DFT results

an optimally tuned hybrid (PBE-based, with a spin-orbit correction) gives orthorhombic barium magnesium oxide (BaMg₂O₃) (No. 71) a theoretical excess of the least direct gap over the band gap, by the optimally tuned hybrid of 0.22 eV.
an optimally tuned hybrid (PBE-based, with a spin-orbit correction) predicts that LiSrAs (Pnma) has a theoretical excess of the least direct gap over the band gap, by the optimally tuned hybrid of 0.00 eV.